Computed values

HISS run on N dopant at the O site of amorphous Ga-Zn-O with cation ratio Ga:Zn = 1:1, on a threefold-coordinated O site with Ga (1.85, 1.89 Å) and Zn (1.97 Å) neighbors in the pristine host (remark: a learned potential made the glass; not checked against measurements, and a related check on crystals missed; one site in one model; includes a lasting rearrangement of the glass) finished: reaction energy of filling the O vacancy (negative if favourable) (from ½N2, charge 0 when empty and -1 when filled, Fermi level at the conduction band minimum) = -1.48 eV, reaction energy of filling the O vacancy (negative if favourable) (from ½N2, charge +2 when empty and -1 when filled, Fermi level at the conduction band minimum) = -2.27 eV
HSE06 run on F on O's site in amorphous Ga-Zn oxide (Ga:Zn = 5:1), mean over 3 sites with 2 Ga + 1 Zn around the replaced O (remark: a learned potential made the glass; not checked against measurements; the sites that gave a value needn't be typical) finished: reaction energy of filling the O vacancy (negative if favourable) (from ½F2, charge 0 when empty and +1 when filled, Fermi level at the conduction band minimum) = -3.38 eV, reaction energy of filling the O vacancy (negative if favourable) (from ½F2, charge +2 when empty and +1 when filled, Fermi level at the conduction band minimum) = -4.93 eV